Crystal & Symmetry & Method & Remark & Formation energy [eV per atom] \\
\hline
rhombohedral Ge2SiC & #160 & optB88-vdW & doubtful: it includes the strain energy of another functional's geometry & 0.47 \\
ScAlO3 & R3c & AM05 & - & -3.20 \\